First-principles data

CoNiSi4 (P4/mmm), ε_[001] = -1%, uniaxial; PBE; lowest optical phonon at the zone centre (negative if imaginary): 170.4 cm⁻¹
wurtzite LiF (P63mc); PBE+D3; lowest optical phonon at the zone centre (negative if imaginary): 143.7 cm⁻¹
MgHfN2 (I-42d); PBEsol; lowest optical phonon at the zone centre (negative if imaginary): 157.4 cm⁻¹; mean electronic relative permittivity: 5.770; long-wavelength refractive index (mean over directions): 2.402; birefringence (extraordinary less ordinary index): 0.101
As2Se3 (R-3m); PBE+D3(BJ); lowest optical phonon at the zone centre (negative if imaginary): 67.57 cm⁻¹